| crystal | symmetry | system | theory | result |
|---|---|---|---|---|
| Cu1 O2 Sn1 | P4mm, no. 99 | - | PBE+D3(BJ) | volume 15.6 Å³/atom |
| S4 Se2 V3 | P-3m1, no. 164 | ε_[11-20] = +1%, uniaxial | PBE+D3(BJ) | lattice constant a 3.207 Å; lattice constant c 17.19 Å; density 4.735 g/cm³; mean distance to the nearest neighbour 2.367 Å; shortest distance from V to its first shell of neighbours 2.327 Å; longest distance from V to its first shell of neighbours 2.481 Å |
| Ge4 Pb1 Se3 Te2 | R3m, no. 160 | +2.4% isotropic strain within the (0001) plane | optB88-vdW | volume 28.5 Å³/atom |
| La2TiGaO6 | P4/mmm | at 20 GPa | GGA-PBEsol | largest spin moment on one atom 0.269 μB |
| B2 Co1 Ni3 | Fmm2, no. 42 | +1.5% isotropic strain within the (001) plane | GGA-PBEsol | net moment 0.16 μB/atom |
| Sn2GeSi3N8 | Pm | - | SevenNet-0 (machine-learned potential) | bulk modulus 166 GPa |
| Ba1 Hf1 S3 | P3m1, no. 156 | - | GGA-PBEsol | theoretical smallest direct gap 1.628 eV |
| Co1 Ni6 Pd1 | P4/mmm, no. 123 | - | GGA-PBE | volume 11.5 Å³/atom |